| formula | case | functional | remark | result |
|---|---|---|---|---|
| interstitial hydrogen in amorphous indium zinc oxide (In:Zn = 1:3) | 153-atom sample no. 7, Fermi level at the conduction band minimum, against ½H2 | r²SCAN | a learned potential made the glass; the activation energy is too high, to judge by measurements | lowest formation energy plus long-range migration barrier (charge +1) -0.21 eV |
| H interstitial in amorphous In-Ga-Zn-O (In:Ga:Zn = 3:2:1) | 174-atom sample no. 3, Fermi level at the conduction band minimum, against ½H2 | HSE06 (relaxed in HSE06) | a learned potential made the glass; the activation energy is too high, to judge by measurements | lowest formation energy plus long-range migration barrier (charge +1) 0.27 eV |
| missing oxygen atom in the amorphous InGaZnO₄ network | 168-atom sample no. 2, Fermi level at the conduction band minimum, against ½O2 | HSE | a learned potential made the glass; not checked against measurements | lowest formation energy plus long-range migration barrier (charge +2) 3.42 eV |
| interstitial hydrogen in amorphous indium zinc oxide (In:Zn = 1:5) | 150-atom sample no. 5, Fermi level at the conduction band minimum, against ½H2 | DD-PBE0 | a learned potential made the glass; the activation energy is too high, to judge by measurements | lowest formation energy plus long-range migration barrier (charge +1) 0.55 eV |
| missing oxygen atom in the amorphous In₂O₃ network | 180-atom sample no. 7, Fermi level at the conduction band minimum, against ½O2 | HISS | a learned potential made the glass; not checked against measurements; the highest saddle's energy is only estimated; corrected for the glass's own relaxation | lowest formation energy plus long-range migration barrier (charge +2) 3.69 eV |
| interstitial H in amorphous In-Ga-Zn oxide (In:Ga:Zn = 10:1:1) | 177-atom sample no. 1, Fermi level at the conduction band minimum, against ½H2 | HSE06 (relaxed in HSE06) | a learned potential made the glass; the activation energy is too high, to judge by measurements | lowest formation energy plus long-range migration barrier (charge +1) -0.12 eV |
| H interstitial in amorphous In-Ga-Zn-O (In:Ga:Zn = 1:3:2) | 168-atom sample no. 7, Fermi level at the conduction band minimum, against ½H2 | HSE06 (relaxed in HSE06) | a learned potential made the glass; the activation energy is too high, to judge by measurements | lowest formation energy plus long-range migration barrier (charge +1) 0.67 eV |
| V_O in amorphous In-Ga-Zn-O (In:Ga:Zn = 3:1:1 at. ratio) | 168-atom sample no. 1, Fermi level at the conduction band minimum, against ½O2 | HISS | a learned potential made the glass; not checked against measurements | lowest formation energy plus long-range migration barrier (charge +2) 4.28 eV |